When ordered InP0.5Sb0.5(11-20) (R-3m, #166) (4.0 Å thick layer) is calculated with DFT-r2SCAN (remark: doubtful: it includes the strain energy of another functional's geometry), the surface energy σ is 0.41 J m-2. When cubic AlSb(110) (6.5 Å thick layer) is calculated with PET-OMAD-S+D3(BJ) (machine-learned potential), the surface energy σ is 0.86 J m-2. When ordered CaSn0.5Ge0.5(010) (Amm2, #38) (9.3 Å thick layer) is calculated with DFT-r2SCAN, the surface energy σ is 0.96 J m-2. When a (110) slab of chromium iron cobalt silicide (CrFeCoSi) (F-43m, #216) (8.0 Å thick layer) is calculated with DFT-PBE (remark: doubtful), the surface energy σ is 2.34 J m-2. We ran PET-MAD-S 1.6 (machine-learned potential) on CuPt-type In0.5Ga0.5P(11-20) (6.1 Å thick layer) and found that its surface energy σ is 0.79 J m-2. We ran DFT-PBEsol on the (100) surface of IrO2 (P42/mnm) (9.0 Å film) and found that its surface energy σ is 2.27 J m-2. We ran DFT-r2SCAN on alpha-SiZr(100) (10.4 Å thick layer) and found that its surface energy σ is 2.45 J m-2. We ran WC on a (001) slab of palladium bismuth antimonide (PdBiSb) (P-1, #2) (19.0 Å thick layer) (remark: doubtful: it includes the strain energy of another functional's geometry) and found that its surface energy σ is 0.45 J m-2. We ran PET-OMat-S (machine-learned potential) on a (11-20) slab of aluminum boride (AlB2) (P6/mmm, #191) (6.0 Å thick layer) and found that its surface energy σ is 2.07 J m-2. When intermetallic OsRuAl4(100) (C2/m, #12) (4.2 Å thick layer) is calculated with WC (remark: doubtful: it includes the strain energy of another functional's geometry), the surface energy σ is 1.91 J m-2. We ran DFT-r2SCAN on the (11-20) surface of CSi3 (R3m) (9.9 Å film) (remark: doubtful: it includes the strain energy of another functional's geometry) and found that its surface energy σ is 0.89 J m-2. When Al3As2Sb(010) (Imm2, #44) (12.5 Å thick layer) is calculated with PW91 (remark: doubtful: it includes the strain energy of another functional's geometry), the surface energy σ is 0.71 J m-2.